Calculated properties

NiCu2 in P-3m1, +1.5% axial strain in the [11-20] direction / CHGNet 0.3.0 (machine-learned potential) / E_strain 0.981 meV atom⁻¹ / applied uniaxial stress (σ > 0 for tension) 1.727 GPa
cubic cadmium telluride, (110) in-plane biaxial strain of +2% / r²SCAN / E_strain 5.779 meV atom⁻¹ / mean in-plane stress σ∥ (positive = tensile) 1.304 GPa
CuCNS in P63mc, +1% biaxial strain in the (10-10) plane / MACE-MPA-0 (machine-learned potential) / E_strain 1.263 meV atom⁻¹ / mean in-plane stress σ∥ (positive = tensile) 1.127 GPa
hafnium oxide in Pmn21, +3.38% shear, axes [100] and [010] / GGA-PBEsol / E_strain 3.606 meV atom⁻¹ / τ_shear 3.077 GPa
Cs2SeF2Cl4 in I4/mmm, +0.75% axial strain in the [110] direction / GGA-PBEsol / E_strain 0.063 meV atom⁻¹ / applied uniaxial stress (σ > 0 for tension) 0.097 GPa
AuInTe2 in P1, +1.6% biaxial strain parallel to (001), zero out-of-plane strain / r²SCAN / E_strain 3.075 meV atom⁻¹ / mean in-plane stress σ∥ (positive = tensile) 0.905 GPa
InGa4P4Sb in R3m, +6.75% shear, axes [11-20] and [1-100] / r²SCAN / E_strain 15.51 meV atom⁻¹ / τ_shear 3.157 GPa
YCrF6 in R-3, (0001) in-plane biaxial strain of -4.5% / PET-OMat-S (machine-learned potential) / E_strain 3.457 meV atom⁻¹ / mean in-plane stress σ∥ (positive = tensile) -0.617 GPa
GaAl2N3 in I4/mmm, +1.6% biaxial strain parallel to (001), zero out-of-plane strain / PET-OMAD-S (machine-learned potential) / E_strain 7.432 meV atom⁻¹ / mean in-plane stress σ∥ (positive = tensile) 8.154 GPa
KIF2 in P63/mmc, (10-10) in-plane biaxial strain of +1.5% / PET-MAD-S 1.6 (machine-learned potential) / E_strain 1.229 meV atom⁻¹ / mean in-plane stress σ∥ (positive = tensile) 0.487 GPa
α-vanadium pentoxide in Pmmn, +0.75% shear, axes [010] and [100] / r²SCAN / E_strain 0.102 meV atom⁻¹ / τ_shear 0.349 GPa
Ru3RhSn8 in P422, +2% biaxial strain in the (100) plane / MACE-MPA-0 (machine-learned potential) / E_strain 10.20 meV atom⁻¹ / mean in-plane stress σ∥ (positive = tensile) 3.976 GPa
1T-hafnium diselenide in P-3m1, -1.6% axial strain in the [1-100] direction / PET-MAD-S 1.6+D3(BJ) (machine-learned potential) / E_strain 2.343 meV atom⁻¹ / applied uniaxial stress (σ > 0 for tension) -1.864 GPa
orthorhombic CsPbBr3 in Pnma, +1.6% uniaxial strain along [001], other dimensions held / r²SCAN / E_strain 0.708 meV atom⁻¹ / applied uniaxial stress (σ > 0 for tension) 0.354 GPa
CuAgHgSnS4 in I-4, (001) in-plane biaxial strain of +2.25% / BEEF-vdW / E_strain 3.371 meV atom⁻¹ / mean in-plane stress σ∥ (positive = tensile) 0.996 GPa
tetragonal SiS2 in I-42d, +1.6% biaxial strain in the (110) plane, other dimensions held / SOGGA11 / E_strain 1.936 meV atom⁻¹ / mean in-plane stress σ∥ (positive = tensile) 0.992 GPa